Calculations on gallium on the silicon site in AlNaSi (P4/nmm, #129) (1/8 substitution) with GGA-PBEsol (remark: doubtful) yield a substitution energy E_sub of 0.12 eV. With LAK, we obtain for I substituting for Se (next to 6 Pb) in MgPb2Se3 (P-3m1) (1 in 12) (remark: doubtful: it includes the strain energy of another functional's geometry) a substitution energy E_sub of 1.22 eV. With rVV10, we obtain for hafnium on the molybdenum site in 2H-molybdenum(IV) telluride (P6_3/mmc, #194) (1/8 substitution) a substitution energy E_sub of -0.62 eV. Calculations on phosphorus on the tellurium site (site 1 of 2) in CuY8As3Te4 (R-3m, #166) (1/8 substitution) with r²SCAN yield a substitution energy E_sub of 0.00 eV. Calculations on cesium on the potassium site in HfK2H6 (P-62m, #189) (1/12 substitution) with r2SCAN+rVV10 (remark: doubtful: it includes the strain energy of another functional's geometry) yield a substitution energy E_sub of 0.53 eV. With GGA-PBEsol, we obtain for selenium on the aluminum site in NiAs-type aluminium arsenide (P6_3/mmc, #194) (1/18 substitution) (remark: doubtful) a substitution energy E_sub of 1.56 eV. Calculations on manganese on the niobium site in Mo2W3NbC3 (P3m1, #156) (1/4 substitution) with LDA (remark: doubtful: it includes the strain energy of another functional's geometry) yield a substitution energy E_sub of 1.25 eV. With r²SCAN, we obtain for nickel on the palladium site (5-fold site) in Sn2Pd4Mg (R-3m, #166) (1/16 substitution) a substitution energy E_sub of 0.98 eV. Calculations on arsenic on the nitrogen site in w-boron nitride (1/36 substitution) with GGA-PBEsol yield a substitution energy E_sub of 9.57 eV. Calculations on oxygen on the chlorine site (next to 1 Au) in AuCuCs2Cl6 (I4/mmm, #139) (1/18 substitution) with SevenNet-l3i5 (machine-learned potential) yield a substitution energy E_sub of 1.01 eV. Calculations on Ga substituting for Zn in La3Pt4Zn4 (C2/m) (1 in 12) with SevenNet-l3i5 (machine-learned potential) yield a substitution energy E_sub of -0.33 eV. Calculations on In substituting for Ge in Cu2GeS3 (Cmc21) (1 in 6) with r2SCAN+D3(BJ) (remark: doubtful: it includes the strain energy of another functional's geometry) yield a substitution energy E_sub of -0.59 eV.